Simulation summary

| Crystal | Symmetry | System | Functional | Remark | Result |
|---|---|---|---|---|---|
| MgPt4ZnSb | P4/mmm | - | DFT (PBEsol) | - | density of states within about 0.2 eV of the Fermi level 0.291 states/eV per atom; shear modulus (Hill average) 60.71 GPa; Young's modulus (Hill average) 162.5 GPa; elastic constant C11 230.0 GPa; elastic constant C12 152.7 GPa; elastic constant C13 132.8 GPa |
| triclinic I₈Br₃Cl | P1 | - | r²SCAN+D3(BJ) | - | energy of formation -0.37 eV/atom |
| Al2Ga2P2BiSb | Pmm2 | - | DFT (PBEsol) | - | elastic Debye temperature 299.4 K |
| tetragonal Mo₂SrBaO₈ | I4̄m2 | - | r2SCAN meta-GGA | doubtful | hole mass (harmonic mean over directions) 2.586 m_e |
| tetragonal CuHf₂As₄ | P4̄m2 | - | r2SCAN meta-GGA | - | volume 18.2 Å³/atom |
| rhombohedral BiYMn₂O₆ | R3 | in the Mg₂YBiO₆ lattice | r2SCAN meta-GGA | - | lowest optical phonon at the zone centre (negative if imaginary) 107.5 cm⁻¹ |
| Na2Li2SnO4 | C2/m | -1.5% uniaxial strain along [100] | r2SCAN meta-GGA | without LO-TO splitting | top optical phonon 607 cm-1 |
| tetragonal PtCaN | P4₂/mmc | under biaxial strain of +3% in the (110) plane | r2SCAN meta-GGA | - | volume 17.3 Å³/atom |